(0001) face of beta-Si₃N₄ carrying 6.0 NH₂ and 6.0 NH groups per square nanometer, etch step (*N)2(*NH)Si(CF3) + HCl(g) → (*N)2(*NH)SiCl + CHF3(g) (HCl replacing CF3), 1.50 nm² cell by transition-state theory on HSE06-D3(BJ)//r2SCAN+rVV10 with a CCSD(T) cluster correction (remark: r2SCAN+rVV10 missed its lab check on barriers; a higher saddle may lie on the way; a proton is already shared or passed in the adsorbed state) -> log10 of the forward rate constant (s⁻¹) at 25 °C, starting from the adsorbed reactant -39.8, log10 of the forward rate constant (s⁻¹) at 250 °C, starting from the adsorbed reactant -16.7, log10 of the forward rate constant (s⁻¹) at 600 °C, starting from the adsorbed reactant -4.3
(101) surface of α-cristobalite SiO₂ with 4.9 Q³ silanols per nm², reaction O-H* + Pd(acac)2 → O-Pd(acac)* + Hacac (first ligand exchange), 1.63 nm² cell by transition-state theory on rev-vdW-DF2//r2SCAN+rVV10 (remark: r2SCAN+rVV10 missed its lab check on barriers; the products lie above the transition state) -> log_10 k(100 °C) for barrier crossing by the adsorbed reactant (k in s⁻¹) -2.4, log_10 k(200 °C) for barrier crossing by the adsorbed reactant (k in s⁻¹) 0.8, log_10 k(300 °C) for barrier crossing by the adsorbed reactant (k in s⁻¹) 2.8, log_10 k(400 °C) for barrier crossing by the adsorbed reactant (k in s⁻¹) 4.2
bare GaAs(110), reaction H2O → OH* + H* (dissociative adsorption), 1.35 nm² cell by transition-state theory on ωB97M-V//r2SCAN+rVV10 (remark: r2SCAN+rVV10 missed its lab check on barriers) -> base-10 logarithm of the rate constant (s⁻¹) at 400 °C, with the adsorbed state as the initial state 1.5
otherwise clean Si0.5Ge0.5(001)-2×1, strained to the lattice of Si (−2.0%), reaction Al(CH3)2* → AlCH3* + CH3* (decomposition of an adsorbed fragment; the group's CH3 moves to a surface Si atom that is three or more bonds from its site, and its Al atom bonds to a surface Si atom that is two bonds from its site) at the two atoms of one dimer (Si-Al(CH3)2 and Si-CH3), 2.36 nm² cell by transition-state theory on HSE06-D3(BJ)//r2SCAN+rVV10 (remark: r2SCAN+rVV10 missed its lab check on barriers; a state with two lone dangling bonds may have a lower, spin-polarized form; one random arrangement of the alloy; the surface rearranged as it relaxed) -> log10 k (s⁻¹) for barrier crossing from the initial state of the path, 400 °C 9.2, log10 k (s⁻¹) for barrier crossing from the initial state of the path, 600 °C 9.9, log10 k (s⁻¹) for barrier crossing from the initial state of the path, 800 °C 10.4, log10 k (s⁻¹) for barrier crossing from the initial state of the path, 1000 °C 10.7
clean Si(100) p(2×2) with buckled dimers, reaction H2O → OH* + H* (dissociative adsorption), 1.18 nm² cell by transition-state theory on r2SCAN+rVV10 (remark: this method missed its lab check on barriers; the path was followed in a higher electronic state) -> log_10 k(100 °C) for barrier crossing by the adsorbed reactant (k in s⁻¹) 10.3, log_10 k(200 °C) for barrier crossing by the adsorbed reactant (k in s⁻¹) 10.7, log_10 k(300 °C) for barrier crossing by the adsorbed reactant (k in s⁻¹) 11.0, log_10 k(400 °C) for barrier crossing by the adsorbed reactant (k in s⁻¹) 11.2
H-covered Ge(111) with one adatom bound to each topmost Ge, etch step (*Ge)GeF3 + HF(g) + HF(g) → *GeH + GeF4(g) + HF(g) (HF breaking the last Ge-Ge back bond, with a second HF as the proton's relay; once the site has reacted with 2 HF), 1.25 nm² cell by transition-state theory on HSE06-D3(BJ)//r2SCAN+rVV10 (remark: r2SCAN+rVV10 missed its lab check on barriers; other bonds change too) -> log10 of the forward rate constant (s⁻¹) at 25 °C, starting from the adsorbed reactant -26.1, log10 of the forward rate constant (s⁻¹) at 250 °C, starting from the adsorbed reactant -10.1, log10 of the forward rate constant (s⁻¹) at 600 °C, starting from the adsorbed reactant -1.7